| Formula | Space group | Case | Method | Remark | Result |
|---|---|---|---|---|---|
| B<sub>2</sub>NP | P-4m2 | - | DFT-PBEsol | - | aggregate shear-wave velocity V<sub>S</sub> 8.067 km s⁻¹; Debye temperature from elastic wave velocities 1292 K |
| BaIn2Ga2 | I4/mmm | at 4 GPa | DFT-r2SCAN | - | a 4.670 angstrom; length of lattice vector c 11.06 angstrom; ρ<sub>calc</sub> 6.973 g/cm^3; mean nearest-neighbor separation 2.812 angstrom; distance from barium to the closest atom in its first coordination shell 3.527 angstrom; longest Ba–X distance (X = first-shell neighbor) 3.619 angstrom |
| ScIn4N5 | I-4m2 | - | DFT-HSE06 | - | lowest zone-centre optic mode frequency (negative when imaginary) 80.47 cm-1 |
| NaMoCl6 | R-3 | +2% uniaxial strain along [0001] | DFT (LDA) | - | electronic density of states near the Fermi level (within about 0.2 eV) 0.729 states/eV per atom; near-E<sub>F</sub> spin polarization 92.82 %; maximum spin magnetic moment on a single atom 0.809 Bohr magnetons; energy relative to the unstrained structure 1.056 meV atom⁻¹; tension-positive uniaxial stress 0.670 GPa |
| ScCu2AlO4 | P-3m1 | - | DFT-r2SCAN | - | lowest zone-centre optic mode frequency (negative when imaginary) 62.35 cm-1; κ<sub>L</sub> perpendicular to c at 300 K 14.20 W/mK |
| Ni<sub>2</sub>CuSi | I4/mmm | - | DFT-HSE06 | without LO-TO splitting | maximum zone-center phonon frequency (no LO-TO splitting) 300 cm-1 |
| 3R-niobium disulfide | - | +1% (0001) biaxial strain | rVV10 | - | cell volume per atom 20 Å³/atom |
| NbMoS<sub>4</sub> | Pm | - | rev-vdW-DF2 | doubtful: it includes the strain energy of another functional's geometry | alloy formation enthalpy from the R3m parent compounds MoS<sub>2</sub> and NbS<sub>2</sub> 4.461 meV atom⁻¹ |
| Y<sub>3</sub>ScO<sub>6</sub> | R-3 | - | DFT-PBEsol | - | enthalpy of formation -3.7 eV per atom |
| Ni<sub>3</sub>InSn<sub>2</sub> | P6/mmm | +3% (0001) biaxial strain | DFT-HSE06 | - | lowest zone-centre optic mode frequency (negative when imaginary) 82.75 cm-1 |
| ordered CaCd<sub>0.5</sub>Zn<sub>0.5</sub>Te<sub>2</sub> | I-4 | - | DFT-r2SCAN | - | ρ<sub>calc</sub> 4.249 g/cm^3; mean nearest-neighbor separation 2.790 angstrom; a 6.891 angstrom; length of lattice vector c 12.65 angstrom; average distance from the Ca site to its 4 nearest neighbors 3.067 angstrom |
| RbKAgTiOF5 | Imm2 | - | DFT-HSE06 | without LO-TO splitting | maximum zone-center phonon frequency (no LO-TO splitting) 894 cm-1 |